crystal; space group; system; method; remark; result
CsRbO2Cl; Cm; (010) surface, 7.3 Å film; HSE06; doubtful: the cells may differ in a second way, such as a distortion that only some of them made, so their differences needn't come from the stated change; work function Φ 4.47 eV
(100) C3Si2Ta surface; I-4m2, no. 119; 7.9 Å film; r2SCAN; -; average DOS within approximately ±0.2 eV of the Fermi level 0.423 states/eV per atom
Mo3N5TaW; P3m1, no. 156; point defect Nb_{W}, 1 in 4; PBEsol; -; "lattice constant a 2.872 Å; lattice parameter c 14.17 Å; ⟨dNN⟩ (dopant site, 6-fold coordination) 2.183 Å; ΔV/V (per-atom volumes) 0.240 %"
Ta2WGe6; C222; (001) surface, 20.1 Å film; rev-vdW-DF2; -; calculated band gap 0.00 eV
Ge5Si; P21, no. 4; point defect V_{Ge} (q = 0) (site 4 of 5), 24-atom cell, Si-rich; r2SCAN; -; formation energy E_f 2.65 eV
C2Hf4N3Nb; I4mm, no. 107; point defect V_{C} (q = 0) (next to 2 Hf and 4 Nb), 50-atom cell, from the pure elements; PET-OMAD-S (machine-learned potential); -; formation energy E_f 0.84 eV
LiFeSi2O6; C2/c; -; PBEsol; not the ground state; highest spin moment of any atom 3.885 μ_B
Fe4TiZn40Zr; F-43m, no. 216; -; r2SCAN; -; "ρ 7.708 g/cm3; mean nearest-neighbour (NN) spacing 2.548 Å; lattice constant a 13.69 Å; mean nearest-neighbour (NN) distance of zirconium for a coordination number of 16 3.020 Å; mean nearest-neighbour (NN) distance of titanium for a coordination number of 16 2.982 Å"
Fe4Nb5Si4; I4/m, no. 87; point defect Fe_{Si} (q = 0), 26-atom cell; HSE06; -; "average DOS within approximately ±0.4 eV of the Fermi level 0.392 states/eV per atom; spin polarization near the Fermi level -0.92 %; total spin moment per cell 24.35 μ_B; highest spin moment of any atom 2.955 μ_B"
PtRhScSn; I-4m2, no. 119; point defect Co_{Rh}, 1 in 8; HSE06; -; substitutional energy 0.90 eV
HfO8SiSn2; Immm, no. 71; -; PBEsol; -; K0 207 GPa
(100) Br3CaCs surface; Cmcm, no. 63; 8.6 Å film; r2SCAN; -; calculated min. direct gap 4.133 eV
N3Nb2Zr; P-6m2, no. 187; point defect C_{N} (site 1 of 3), 1 in 24; HSE06; -; average DOS within approximately ±0.4 eV of the Fermi level 0.227 states/eV per atom
orthorhombic CuO2Sr; -; point defect Mn_{Cu}, 1 in 8; r²SCAN+rVV10; doubtful: it includes the strain energy of another functional's geometry; substitutional energy -2.51 eV
YSc4In3N8; P2/m; -; B3LYP; -; "calculated largest energy gap near the Fermi level 2.579 eV; calculated gap between the highest occupied and lowest unoccupied levels 2.579 eV"
Cu4Si3Sr2Zn; P-4m2, no. 115; -; PBEsol; -; average DOS within approximately ±0.4 eV of the Fermi level 0.421 states/eV per atom
CoFe2Mn2; I4/mmm, no. 139; vanadium-for-manganese substitution, 1 in 10; PBEsol; doubtful; "lattice constant a 2.778 Å; lattice parameter c 14.16 Å; ⟨dNN⟩ (dopant site, 14-fold coordination) 2.588 Å; ΔV/V (per-atom volumes) 0.669 %"
BrCl3W; Immm, no. 71; point defect Br_{i} (q = 0), 30-atom cell; r²SCAN+D3(BJ); -; "total spin moment per cell 1.001 μ_B; highest spin moment of any atom 0.359 μ_B"
ZrCoZn; P31m; Ru substituting for Co (9-fold site), 1 in 9; r2SCAN; -; average DOS within approximately ±0.4 eV of the Fermi level 0.819 states/eV per atom
MnNi3Se3Te; R3m, no. 160; -; HSE06; -; average DOS within approximately ±0.4 eV of the Fermi level 0.435 states/eV per atom
S4SnTa; P21/m, no. 11; vanadium-for-tantalum substitution, 1 in 4; PBEsol+DMFT; -; "largest screened d-shell local moment in the paramagnetic phase 2.235 μ_B; max. instantaneous d moment 2.624 μ_B"
(100) perovskite FeO3Y surface; -; 11.1 Å film; vdW-DF; -; magnetic moment per atom 0.66 Bohr magnetons per atom
(001) AgSe3SrY surface; P21/m, no. 11; 8.9 Å film; r2SCAN; -; calculated min. direct gap 1.890 eV
Bi3SbY4; P2/c, no. 13; point defect V_{Y} (q = 0) (next to 4 Bi and 2 Sb), 32-atom cell, from the pure elements; r²SCAN+D3(BJ)-ATM; -; formation energy E_f 4.76 eV
Hf4CN; I41md; -; HSE12s; -; average DOS within approximately ±0.4 eV of the Fermi level 0.371 states/eV per atom
Cl5InK4; I4/m, no. 87; -; PET-OMAD-S (machine-learned potential); -; formation energy from the elements -1.74 eV atom⁻¹
Au3Yb7; P63mc, no. 186; point defect V_{Yb} (q = 0) (site 3 of 3), 40-atom cell, Au-rich; PET-OMat-S (machine-learned potential); -; formation energy E_f 0.74 eV
(100) As2CaCoRu surface; I-4m2, no. 119; 7.9 Å film; PBEsol; -; average DOS within approximately ±0.2 eV of the Fermi level 0.681 states/eV per atom
La6NbO12; R-3; Sr substituting for La, 1 in 12; vdW-DF3-opt1; doubtful: the average over energy may be far from the value at the Fermi level itself, and can even change the other way; average DOS within approximately ±0.4 eV of the Fermi level 0.910 states/eV per atom
HfSn3S3Se5; P3m1; -; PBE0; -; "calculated largest energy gap near the Fermi level 1.835 eV; calculated gap between the highest occupied and lowest unoccupied levels 1.835 eV"
Y3InN2; P63/mmc; Lu substituting for Y (3-fold site), 1 in 18; HSE06; -; average DOS within approximately ±0.4 eV of the Fermi level 0.276 states/eV per atom
(100) Pt3Ti2Zn surface; C2/m, no. 12; 12.3 Å film; HSE12; doubtful: it includes the strain energy of another functional's geometry; γ_surf 1.96 J/m^2